Simulation summary

Calculations on AgCuHgGeS4 [I-4] with HSE yield a calculated max. energy gap near EF of 1.124 eV and a calculated HOMO-LUMO energy gap ΔEHL of 1.124 eV.
With PBEsol+DMFT, we obtain for VAl4O7 [No. 63] a largest long-lived d-shell local moment in the paramagnetic state of 2.957 Bohr magnetons and a maximum instantaneous local moment of a d shell of 3.010 Bohr magnetons.
With rev-vdW-DF2, we obtain for PdSeICl [P-1] a heat of formation of -0.44 eV/atom.
With r²SCAN, we obtain for a (010) slab of CeRuSn [No. 12] (9.5 Å slab) a ⟨dNN⟩ of 2.377 Å, a film thickness measured between the outermost atomic centers of 7.500 Å and a shortest interatomic distance d_min of 2.177 Å.
With HSEsol, we obtain for the (100) surface of Fr2RbNbTe4 [I-42m] (9.2 Å film) (remark: doubtful: the cells may differ in a second way, such as a distortion that only some of them made, so their differences needn't come from the stated change) an ionisation energy of 5.23 eV.
Calculations on a (010) slab of ScTi2N3 [No. 71] (8.6 Å slab) with DFT-LDA (remark: doubtful: it includes the strain energy of another functional's geometry) yield a specific surface energy of 1.66 J/m^2.
With r²SCAN, we obtain for BaSr3Ge2As4 [No. 4] a hole effective mass mh* harmonically averaged over directions of 0.824 m0, an optical transition energy (median) of 3.321 eV and a formation energy referenced to the P21/c phases of Ba2GeAs2 and Sr2GeAs2 of 7.427 meV per atom.
Calculations on Cr substituting for Ti in TiS [P63/mmc] (1 in 18) with r²SCAN yield a spin polarisation near the Fermi level of 1.03 %, a total spin magnetic moment of the cell of 1.008 Bohr magnetons and a highest spin moment of any atom of 3.465 Bohr magnetons.
With vdW-DF2, we obtain for a neutral copper antisite on the platinum site in BaPt3Cu2 [No. 191] (supercell size: 36 atoms) a near-Fermi-level density of states (DOS, window half-width ≈ 0.4 eV) of 0.443 states/eV per atom.
With r²SCAN, we obtain for a (010) slab of La2Mo2C3 [No. 12] (8.6 Å slab) a work function of 2.81 eV.
With DFT-LDA, we obtain for SrS6 [No. 15] a heat of formation of -0.75 eV/atom.
With SevenNet-l3i5 (machine-learned potential), we obtain for the neutral strontium self-interstitial in SrMgAg5 [No. 119] (28-atom supercell, referenced to the pure elements) an E_form of 4.08 eV.
Calculations on a substitutional niobium impurity at the zirconium site (site 2 of 3) in Zr3S2Te4 [No. 156] (1/12 substitution) with SevenNet-l3i5 (machine-learned potential) (remark: doubtful: it includes the strain energy of another functional's geometry) yield a substitutional energy of 1.41 eV.
Calculations on MnNi5 [Cmmm] with GGA-PBEsol yield a volume of 10.7 Å^3/atom.
Calculations on AgZn2AlSe4 [No. 6] with r²SCAN yield a volume of 23.9 Å^3/atom.
With r²SCAN, we obtain for a (101) slab of Sc5Ag4Zn [No. 123] (9.9 Å slab) a work function of 3.53 eV.